PET-OMat-S (machine-learned potential) run on (010)-oriented Al4TaTi surface (Amm2, no. 38), 7.8 Å thick finished: surface energy σ = 1.75 J m⁻²
PET-OMAD-S (machine-learned potential) run on Zr2CSe (R-3m, no. 166), Hf on the Zr site, on 1 of 14 sublattice sites finished: substitutional energy = 0.16 eV
HSE06@PBE run on BN (F-43m), (110) surface, 3.8 Å film finished: ionization potential = 7.19 eV
DFT (PBE) run on TiO2, (110) thin film, ~10 Å thick, outermost O replaced by Se (remark: doubtful) finished: electronic density of states near the Fermi level (within about 0.2 eV) = 0.266 states/eV per atom
PBE+D3 run on MgHg2N2 (P-3m1) finished: electronic density of states near the Fermi level (within about 0.4 eV) = 0.482 states/eV per atom
optB86b-vdW run on Sn2TaS3Se3 (Cm, no. 8), atomically thin sheet, 2-layer (remark: doubtful) finished: workfunction = 5.58 eV
MACE-MPA-0 (machine-learned potential) run on Ti2GeO6 (C222, no. 21) finished: ΔE_f = -2.72 eV atom⁻¹
HSE06 hybrid DFT run on HfSiO4 (F-43m), In substituting for Si, 1 in 4 finished: calculated maximum bandgap in the neighbourhood of the Fermi energy = 5.556 eV, calculated ε(lowest unoccupied) − ε(highest occupied) = 0.000 eV, M_tot per cell = 1 Bohr magnetons, highest spin magnetic moment among all atomic sites = 0.102 Bohr magnetons [observed: undoped HfSiO4 (amorphous): band gap = 6.0 eV]
DFT (PBEsol) run on Pb3STe2 (I4/mmm, no. 139) finished: calculated ε(lowest unoccupied) − ε(highest occupied) = 0.180 eV
DFT (PBE) run on 4H-Ge (P63/mmc, no. 194), As substitutional (site 2 of 2), on 1 of 32 sublattice sites (remark: doubtful) finished: substitutional energy = 0.24 eV
PBE+D3(BJ) run on Ga3As2Sb (Imm2), (010) surface, 6.3 Å film (remark: doubtful: it includes the strain energy of another functional's geometry) finished: surface energy σ = 0.79 J m⁻²
DFT (PBEsol) run on ordered In0.5Ga0.25Al0.25Sb (R3m, no. 160) finished: lattice parameter a = 4.479 Å, cell length c = 43.86 Å
PBE0@PBE run on ordered In0.5Ga0.5Se (P3m1, no. 156), atomically thin sheet, 2-layer finished: calculated E_g = 2.29 eV
DFT (PBE) run on AlCrMo (I4mm, no. 107), neutral Cr vacancy, 27-atom cell, μ_i = μ_i(pure element) (remark: doubtful) finished: defect formation energy = 1.52 eV
DFT (PBE) run on MoSi3C4 (P3m1), neutral Si vacancy (site 3 of 3), 32-atom cell finished: electronic density of states near the Fermi level (within about 0.4 eV) = 0.282 states/eV per atom
HSE06@PBE run on Bi5SbTe9, sheet finished: ionization potential = 5.55 eV